PBEsol on r2SCAN+rVV10 geometries predicts that a free-standing ZrO$_{2}$ slab (parent phase: polar orthorhombic Pca21, orientation: (101), cation layers: 8) (c as the polar axis, O exchanged for F on the negative surface and F⁻ adsorbed on the positive surface, 1 of each per 1×2 cell of area 74 Å²) (remark: not checked against measurements; includes the effect of the field from its faces' net charge; the bare film is only metastable) has a per-pair energy of placing charges on the bare film's surfaces by reaction with HF and elimination of H$_{2}$O (negative means energetically favourable) of -4.714 eV.
PBEsol ΔSCF on r2SCAN+rVV10 geometries gives a C atom (bonded to 3 H and Ga; one of 3 alike) of intact adsorbed GaMe3 on surface-hydroxylated anatase TiO$_{2}$(001) (4.7 OH_t/nm²) (0.78 nm⁻² coverage) (remark: its lab check passed, but had no case like this; the real surface's full reconstruction is left out) a binding energy E$_{b}$ of the carbon 1s level with respect to the vacuum level of the surface without adsorbates (calibrated to one measured line) of 288.61 eV.
HSE06 on r2SCAN geometries gives an O atom (bonded to 3 Ga; 2.71 Å from the defect) at an O vacancy (charge +2; the missing O was bonded to 4 Ga; nearest metals Ga at 2.2 Å, Ga at 2.3 Å, Ga at 3.1 Å, Ga at 3.1 Å and Ga at 3.1 Å) in amorphous In-Ga mixed oxide with a molar In-to-Ga ratio of 1:5 (remark: such values missed their lab check; a learned potential made the glass; includes a lasting rearrangement of the glass) a ¹⁷O quadrupolar coupling constant C_Q of 4.90 MHz.
DD-PBE0 on HSE06 geometries gives a vanadium-for-Al substitution in wurtzite aluminium nitride (charge 0, spin 1, about C3v symmetry, nucleus: V with 4 N at 1.96 to 2.01 Å, part of the defect and with the most spin) a site spin magnetisation (Voronoi-cell integration) of 1.848 electrons.
PBE0-D3(BJ) on a saddle from the learned potential OrbMol-v2 gives the gas-phase ligand exchange Mo(CH2CHCH2)Cp(CO)2 + SiH2I2 → MoCpI(CO)2 + SiH2ICH2CHCH2 (remark: not checked against measurements; DFT didn't confirm this saddle) a relative electronic energy ΔE of the singlet TS (separated reactants as zero) of 106.3 kJ mol⁻¹.
r2SCAN on HSE06 geometries predicts that the (P$_\text{Si}$–Ti$_\text{Hf}$) defect complex in hafnium(IV) silicate [I4$_{1}$/amd, #141] (charge -1, spin 1, about Cs symmetry, nucleus: P with 4 O at 1.51 to 1.56 Å, part of the defect, 3.17 Å from the atom with the most spin) (remark: the isotropic part lacks core polarization) has an isotropic hfcc a(³¹P) of 2.77 MHz and a ³¹P dipolar HFC A$_{dip}$ (A∥ = A$_{iso}$ + 2A_dip) of 1.07 MHz.
G0W0@ωB97X-D3(BJ)//ωB97X-D3(BJ) predicts that gaseous 4-ClC6H4NH2 (name: 4-chloroaniline) has an electron binding energy of occupied level 13, numbered downward from the highest with degenerate levels taken together of 17.5 eV, an electron binding energy of occupied level 14, numbered downward from the highest with degenerate levels taken together of 17.6 eV and an electron binding energy of occupied level 15, numbered downward from the highest with degenerate levels taken together of 19.5 eV.
ωB97M-V/C-PCM//B3LYP-D4 predicts that the aqueous cleavage of the Ge-O bond of Ge(OH)F2-OSiH3 (a cluster model of SiGe's oxide) by F⁻ (3 further explicit waters, etchant at 1 mol/L, associative path) (remark: this method missed its lab check) has a Gibbs free energy change from the separated reactants to the fourth intermediate (an adduct) at 25 °C of -34.9 kJ mol⁻¹, a G$_{rel}$ of the 5th TS (Ge-O bond scission, T = 25 °C, referenced to separated reactants) of -26.7 kJ mol⁻¹ and a G(product complex) − G(separated reactants) at 25 °C of -42.4 kJ mol⁻¹.
HSE06 gives polar orthorhombic (Pca21) Hf0.5Zr0.5O2 with Li on 6.25% of the cation sites and compensating vacancies on 4.69% of the O sites (stress-free, one quasi-random Hf15Zr15Li2O61 cell, single domain, axis 1 the long one and 3 along the polarization as counted from fluorite) (remark: not checked against measurements; the polar phase is strongly distorted) a C$_{44}$ of 70 GPa, a C$_{55}$ of 58 GPa and a C$_{66}$ of 77 GPa.
RPBE//rev-vdW-DF2 predicts that the reaction Rh(acac)(cod)(g) + 3/4 (CH3)3CNH2(g) → Rh(s) + 15/4 CH3CHCH2(g) + 2 CH2CO(g) + 3/4 HCN(g) (acac: acetylacetonate, cod: 1,5-cyclooctadiene) (remark: this method missed its lab check, putting depositions too far uphill) has a ΔE$_{el}$ for the reaction of 3.53 eV, a ΔG at 200 °C with each gas at 1 bar of -1.36 eV, a ΔG at 300 °C with each gas at 1 bar of -2.27 eV and a ΔG at 400 °C with each gas at 1 bar of -3.17 eV.
HSE06 predicts that the (N$_\text{O}$–N$_\text{O}$) defect complex in sinoite (disilicon dinitride oxide) (charge +1, spin 1/2, about Cs symmetry, nucleus: N with 1 N at 1.37 Å and 2 Si at 1.84 Å, part of the defect, 1.37 Å from the atom with the most spin) has a p contribution to the site's PAW-sphere spin magnetisation of 0.260 electrons.
r2SCAN+rVV10 predicts that a surface O atom (bonded to Ga, and to Zn of the adsorbate; 0.1 Å above the adsorbate-free surface's top heavy atom) beside the adsorbed product of the step O-H* + ZnEt2 → O-ZnEt* + C2H6 on GaAs(110) with 1 ML of OH on Ga and 1 ML of H on As (1 ML = one per top-layer atom of that element) (0.74 nm⁻² coverage) (remark: the surface is metastable, as it has a lower form; the product may have lower forms) has a d_O-Ga of 1.76 Å and a bond length between surface O and adsorbate Zn of 1.81 Å.
ωB97M-V/SMD//B3LYP-D4 with no outer waters predicts that aqueous [VOF2(OH)2]²⁻ (distorted trigonal bipyramidal, doublet) has a lowest V–F WBI of 0.42, a highest Wiberg bond index (WBI) between V and F of 0.44, a Wiberg bond order between V and the oxo ligand of 1.74 and a WBO(V–OH) of 0.59.
B3LYP-D4/C-PCM predicts that the second transition state for cleavage of the Si–N bond in the SiCN cluster model Si(CH$_{3}$)$_{2}$(NH$_{2}$)-NHSiH$_{3}$ by H$_{2}$F$_{3}$⁻ in water (3 further explicit waters, etchant at 1 mol/L, associative path; at this point: H transfer) has a Si–N(leaving group) distance of 1.838 Å and a modulus of the imaginary frequency ω$_{i}$ of 954 cm^-1.
HISS gives an O vacancy with added S near the interface of amorphous Al2O3 on amorphous InGaZnO4 (5.1 Å into the amorphous Al2O3 from interface 1) (remark: one site in one model; a metastable level in HSE06; the passivant doesn't stay bonded at the defect; the defect moves or rebonds away from this site; an unsure charge correction; the same calculation in HSE06 missed its lab check) a (+6/+5) charge transition level above the a-InGaZnO$_{4}$ VBM of 3.07 eV.
harmonic transition-state theory on optB88-vdW//rev-vdW-DF2 predicts that MoOI$_{2}$_ads → MoI$_{2}$_ads + O_ads on silicon-terminated Mo$_{5}$Si$_{3}$(110) (remark: the same calculation in rev-vdW-DF2 missed its lab check on barriers; the saddle has no imaginary mode on a rigid slab) has a log10 of the forward rate constant in s⁻¹ at 200 °C of 10.2, a log10 of the forward rate constant in s⁻¹ at 300 °C of 10.7, a log10 of the forward rate constant in s⁻¹ at 400 °C of 11.1 and a log10 of the reverse rate constant in s⁻¹ at 300 °C, per site at unit coverages of 3.7.